1. Ba4OCl6 [P63mc]: r2SCAN+rVV10 specific heat c_v at 298 K 0.337 J/g·K
2. monoclinic potassium neodymium tungstate [C2/m]: r2SCAN (remark: without LO-TO splitting) top zone-centre optical mode 930 cm⁻¹
3. TaNiTe5 [Cmcm]: HSE06+SOC a-axis Seebeck coefficient α_a (undoped, T = 300 K) 2 μV K⁻¹, a-axis Seebeck coefficient α_a (undoped, T = 600 K) 3 μV K⁻¹, a-axis Seebeck coefficient α_a (undoped, T = 900 K) 5 μV K⁻¹, intrinsic b-axis thermopower at 300 K 14 μV K⁻¹, intrinsic b-axis thermopower at 600 K 22 μV K⁻¹, intrinsic b-axis thermopower at 900 K 28 μV K⁻¹
4. Ni2MnTi3(PO4)6 [R3], at 600 K: r2SCAN+U lattice thermal conductivity κ_L in the a direction 1.7 W/mK, lattice thermal conductivity along the b axis 1.7 W/mK, phonon thermal conductivity parallel to c 1.6 W/mK
5. YBi2O4Br [P4/mmm], at 300 K: r2SCAN third-order anharmonic force in classically sampled thermal configurations as a percent of the harmonic force 15, 100 × τ_4ph⁻¹/τ_total⁻¹ for heat-carrying modes 13, Wigner coherence term as a percentage of total κ_L 3
6. Sr2Zr3O8 [C2/m]: r2SCAN one-dimensional rms displacement of Sr atoms at 0 K 0.039 Å, one-dimensional rms displacement of Zr atoms at 0 K 0.034 Å, one-dimensional rms displacement of O atoms at 0 K 0.056 Å
7. tetragonal Ti₂Ni₂GaBi [I-42d], evaluated at temperature T = 300 K: r2SCAN 50% quantile of the κ_L-weighted phonon frequency distribution for a 100 nm grain size 70 cm⁻¹, 90% quantile of the κ_L-weighted phonon frequency distribution for a 100 nm grain size 144 cm⁻¹
8. trigonal AlSnSbO₆ [P-31c], evaluated at temperature T = 600 K: r2SCAN median MFP of heat-carrying phonons 36 nm, median phonon group velocity (heat-carrying modes) 3.8 km s⁻¹, median heat-carrier lifetime 7.9 ps